Computed values

When the Li–vacancy complex (Li_{Al}–v_{N}) in aluminum nitride (AlN) (charge +2, spin 1/2, about Cs symmetry, nucleus: N with 4 Al at 1.89 to 1.90 Å, 2.9 Å from the atom with the most spin, mean of 2 alike) is calculated with HSE, the ¹⁴N A-tensor eigenvalue of smallest magnitude is 0.36 MHz, the intermediate-magnitude principal value of the ¹⁴N hyperfine tensor is 0.40 MHz, the A(¹⁴N) principal value (largest in magnitude) is 8.70 MHz and the core polarisation term of the ¹⁴N isotropic HFCC is -2.61 MHz.
When Ga-site Cr (Cr_{Ga}) in gallium(III) nitride (GaN) (charge -1, spin 2, about C3v symmetry, nucleus: N with 3 Ga at 1.89 to 1.91 Å and 1 Cr at 2.10 Å, 2.1 Å from the atom with the most spin, mean of 3 alike) is calculated with HSE, the ¹⁴N A-tensor eigenvalue of smallest magnitude is 0.04 MHz, the intermediate-magnitude principal value of the ¹⁴N hyperfine tensor is 0.31 MHz, the A(¹⁴N) principal value (largest in magnitude) is -0.81 MHz and the core polarisation term of the ¹⁴N isotropic HFCC is -0.05 MHz.